Calculated properties

Crystal	Symmetry	Case	Functional	Result
GeBi3SbTe7	P3m1	-	r2SCAN+rVV10	heat of formation -0.2 eV/atom
Y2FeAlO6	P4/mmm	pressure: 12 GPa	RPBE	electronic density of states near the Fermi level (within about 0.2 eV) 0.231 states/eV per atom; spin polarisation near the Fermi level -59.41 %; maximum local spin moment 1.878 Bohr magnetons